compound & system & method & remark & result \\
\hline
Al(CH3)I2 adsorbed on Al/Cu-terminated η2-CuAl(001) (axes b < c < a) & - & optB88-vdW//rev-vdW-DF2 & the same calculation in rev-vdW-DF2 missed its lab check & E$_{ad}$ (negative = bound) -2.37 eV; formation energy taking Al(s), CH$_{4}$(g), HI(g) and H$_{2}$(g) as the reference states -3.88 eV \\
ClF$_{3}$ on a suspended single layer of WSe$_{2}$ & adsorbed without dissociation, 0.66/nm² & r2SCAN+rVV10 & not checked against measurements & energy of adsorption, negative when adsorption is favorable -0.44 eV \\
AlH(CH$_{3}$)Cl on the Al-terminated (10$\bar{1}$1) surface of Ni$_{2}$Al$_{3}$ & - & RPBE//rev-vdW-DF2 & the same calculation in rev-vdW-DF2 missed its lab check & E$_{ad}$ (negative = bound) -1.73 eV; formation energy taking Al(s), CH$_{4}$(g), HCl(g) and H$_{2}$(g) as the reference states -1.72 eV \\
CH$_{3}$ on Al/Sc-terminated Al$_{3}$Sc(111) with preadsorbed acac (2.5 nm⁻²) & 2.03 nm² cell, acac: acetylacetonate & rev-vdW-DF2 & this method missed its lab check on clean surfaces & E$_{ad}$ (negative = bound) -1.96 eV \\
Si$_{2}$Cl$_{6}$ on Si-terminated TaSi$_{2}$(10$\bar{1}$2) with 11.8 preadsorbed Si atoms per nm² & A = 1.53 nm² & r2SCAN+rVV10//rev-vdW-DF2 & the same calculation in rev-vdW-DF2 missed its lab check on clean surfaces & E$_{ad}$ (negative = bound) -0.67 eV; coverage-induced change in adsorption energy from the clean surface (positive if weaker) -0.12 eV \\
SiH3N(CH3)2 adsorbed on Si-terminated tetragonal MoSi2(112) precovered with 1.8 C6H6 per nm² & 1.65 nm² cell & r2SCAN+rVV10//rev-vdW-DF2 & the same calculation in rev-vdW-DF2 missed its lab check on clean surfaces; an adsorbed state may be short-lived & E$_{ad}$ (negative = bound) -0.87 eV \\
SiH$_{3}$N(CH$_{3}$)$_{2}$/CoSi$_{2}$(111) (Si termination, CH$_{2}$CHCH$_{2}$ precoverage 6.3 nm⁻²) & A = 1.12 nm² & RPBE//rev-vdW-DF2 & the same calculation in rev-vdW-DF2 missed its lab check on clean surfaces; the surface itself rearranges; the search may have missed a lower arrangement of the layer & E$_{ad}$ (negative = bound) 0.21 eV \\
NiCp(NO) adsorbed on Ni/Si-terminated NiSi(111) precovered with 4.3 I per nm² & 1.16 nm² cell & rev-vdW-DF2 & this method missed its lab check on clean surfaces; the layer rearranges into a higher form than its reference, and a lower one may exist & E$_{ad}$ (negative = bound) -2.08 eV; coverage-induced change in adsorption energy from the clean surface (positive if weaker) 0.69 eV \\
CF$_{2}$ on Si(111) terminated by one F atom per surface Si atom & adsorbed without dissociation, 0.87/nm² & r2SCAN+rVV10 & not checked against measurements; an idealized termination; at best metastable, as a reacted form is lower in r2SCAN+rVV10 & energy of adsorption, negative when adsorption is favorable -0.24 eV \\
CH$_{3}$CH(CH$_{3}$)OH on (111)-oriented rhodium with a preadsorbed MeCp density of 1.9 × 10¹⁴ cm⁻² & A = 1.57 nm² & rev-vdW-DF2 & this method missed its lab check on clean surfaces & E$_{ad}$ (negative = bound) -0.70 eV \\
pyridine adsorbed on GaN(0001), with three Cl for every four top Ga atoms & adsorbed without dissociation, 0.95/nm² & r2SCAN+rVV10 & not checked against measurements; the slab has an unscreened polarization field & energy of adsorption, negative when adsorption is favorable -0.39 eV \\
trimethylindium molecule adsorbed on the bare (100) surface of TiC & adsorbed without dissociation, 0.82/nm² & vdW-DF2 & the same calculation in r2SCAN+rVV10 missed its lab check; at best metastable, as a reacted form is lower in r2SCAN+rVV10 & energy of adsorption, negative when adsorption is favorable -0.81 eV \\
adsorption of CH$_{4}$ on InP(100)-(2×2) with P–P dimers, each bonded to one H & adsorbed without dissociation, 0.72/nm² & HSE06-D3//r2SCAN+rVV10 & not checked against measurements & energy of adsorption, negative when adsorption is favorable -0.24 eV \\
CH$_{2}$CCH$_{2}$ on Hf/N-terminated HfN(100) & - & optB88-vdW//rev-vdW-DF2 & the same calculation in rev-vdW-DF2 missed its lab check & E$_{ad}$ (negative = bound) -2.15 eV; formation energy with CH$_{4}$(g) and H$_{2}$(g) as reference states 2.49 eV \\
SiH(CH$_{3}$)$_{3}$(ads) on F-precovered Mo(110) with an F areal density of 10.7 × 10^14 cm⁻² & A = 1.12 nm² & optB88-vdW//rev-vdW-DF2 & the same calculation in rev-vdW-DF2 missed its lab check on clean surfaces; the layer rearranges into a higher form than its reference, and a lower one may exist; the layer has a lower arrangement that the search missed & E$_{ad}$ (negative = bound) -1.25 eV \\
CoCp(CO)2 adsorbed on fluorinated bixbyite In2O3(111), with 3.4 bridging F per nm² & adsorbed without dissociation, 0.56/nm² & ωB97M-V//r2SCAN+rVV10 & not checked against measurements & energy of adsorption, negative when adsorption is favorable -1.10 eV \\
SiH$_{2}$I$_{2}$ adsorbate on Si-terminated Mo$_{3}$Si(110) bearing 5.9 I atoms nm⁻² & A = 1.35 nm² & r2SCAN+rVV10//rev-vdW-DF2 & the same calculation in rev-vdW-DF2 missed its lab check on clean surfaces & E$_{ad}$ (negative = bound) -0.43 eV \\
CH$_{3}$ adsorbed on the (110) face of CoAl terminated by both aluminum and cobalt and already bearing 17.6 cobalt adatoms per square nanometer & A = 0.91 nm² & RPBE//rev-vdW-DF2 & the same calculation in rev-vdW-DF2 missed its lab check on clean surfaces; may include the slab's own magnetism & E$_{ad}$ (negative = bound) -1.71 eV; coverage-induced change in adsorption energy from the clean surface (positive if weaker) -0.02 eV \\
SiCl4 adsorbed on Ru/Si-terminated CsCl-type RuSi(110) precovered with 6.2 CO per nm² & 0.97 nm² cell & optB88-vdW//rev-vdW-DF2 & the same calculation in rev-vdW-DF2 missed its lab check on clean surfaces & E$_{ad}$ (negative = bound) -0.62 eV; coverage-induced change in adsorption energy from the clean surface (positive if weaker) -0.11 eV \\
Ir(hfac)(CO)2 adsorbed on Ir(111) precovered with 6.2 CH3 per nm² & 1.61 nm² cell, hfac: hexafluoroacetylacetonate & rev-vdW-DF2 & this method missed its lab check on clean surfaces & E$_{ad}$ (negative = bound) -1.78 eV; coverage-induced change in adsorption energy from the clean surface (positive if weaker) 1.07 eV \\
B$_{2}$H$_{6}$ on suspended monolayer hexagonal BN & adsorbed without dissociation, 0.74/nm² & ωB97M-V//r2SCAN+rVV10 & not checked against measurements & energy of adsorption, negative when adsorption is favorable -0.26 eV \\
CH3CH2OH adsorbed on Ru(0001) precovered with 9.8 O per nm² & 1.02 nm² cell & optB88-vdW//rev-vdW-DF2 & the same calculation in rev-vdW-DF2 missed its lab check on clean surfaces & E$_{ad}$ (negative = bound) -1.25 eV; coverage-induced change in adsorption energy from the clean surface (positive if weaker) -0.37 eV \\
SiMe3Cl adsorbed on hydroxylated α-Al2O3(0001), with 5.1 terminal OH and 5.1 bridging OH per nm² & adsorbed without dissociation, 0.73/nm² & HSE06-D3//r2SCAN+rVV10 & not checked against measurements; at best metastable, as a reacted form is lower in r2SCAN+rVV10 & energy of adsorption, negative when adsorption is favorable -0.51 eV \\
Al(N(CH$_{3}$)$_{2}$)2Cl(ads) on aluminum/ruthenium-terminated RuAl(110) & - & optB88-vdW//rev-vdW-DF2 & the same calculation in rev-vdW-DF2 missed its lab check & E$_{ad}$ (negative = bound) -2.98 eV; formation energy (reference states: Al(s), CH$_{4}$(g), NH$_{3}$(g), HCl(g), H$_{2}$(g)) -1.12 eV \\
EtOH adsorbed on fluorinated wurtzite ZnO(0001), with 5.6 bridging F per nm² & adsorbed without dissociation, 0.92/nm² & HSE06-D3//r2SCAN+rVV10 & not checked against measurements; the slab has an unscreened polarization field; a bond of the surface opens & energy of adsorption, negative when adsorption is favorable -1.40 eV \\
Ru(EtCp)2 adsorbed on bare θ-TaN(0001), ending in Ta & adsorbed without dissociation, 1.12/nm² & vdW-DF2 & the same calculation in r2SCAN+rVV10 missed its lab check; partly dissociated, with a bond stretched by over 18%; the surface is metastable, as it has a lower form & energy of adsorption, negative when adsorption is favorable -3.69 eV \\
acetic acid adsorbed on bare diamond(100), with symmetric dimers (2×1) & adsorbed without dissociation, 0.99/nm² & r2SCAN+rVV10 & this method missed its lab check; a lower magnetic state wasn't used; at best metastable, as a reacted form is lower in r2SCAN+rVV10 & energy of adsorption, negative when adsorption is favorable -2.03 eV \\
cyclo[CH2CH2CH2CHCH] adsorbed on Pt(111) & - & r2SCAN+rVV10//rev-vdW-DF2 & the same calculation in rev-vdW-DF2 missed its lab check & E$_{ad}$ (negative = bound) -2.02 eV; formation energy with CH$_{4}$(g) and H$_{2}$(g) as reference states 3.41 eV \\
F* on O-precovered, Si-terminated tetragonal WSi$_{2}$(112) (4.8 O/nm²) & A = 1.24 nm² & optB88-vdW//rev-vdW-DF2 & the same calculation in rev-vdW-DF2 missed its lab check on clean surfaces; the surface itself rearranges & E$_{ad}$ (negative = bound) -5.90 eV; coverage-induced change in adsorption energy from the clean surface (positive if weaker) -0.27 eV \\
Hf(MeCp)2Me(OMe) adsorbed on bare β-Mo2N(001) & adsorbed without dissociation, 0.69/nm² & rev-vdW-DF2 & the same calculation in r2SCAN+rVV10 missed its lab check; partly dissociated, with a bond stretched by over 18%; the surface is metastable, as it has a lower form & energy of adsorption, negative when adsorption is favorable -2.58 eV \\
CHF$_{3}$/Ta(110), clean surface & adsorbed without dissociation, 0.81/nm² & rev-vdW-DF2 & the same calculation in r2SCAN+rVV10 missed its lab check; the program warned about an electronic state & energy of adsorption, negative when adsorption is favorable -0.15 eV \\
CH4 adsorbed on Si-terminated PtSi(011) (axes b < a < c) precovered with 3.8 CH3 per nm² & A = 1.58 nm² & RPBE//rev-vdW-DF2 & the same calculation in rev-vdW-DF2 missed its lab check on clean surfaces & E$_{ad}$ (negative = bound) 0.09 eV; coverage-induced change in adsorption energy from the clean surface (positive if weaker) 0.02 eV \\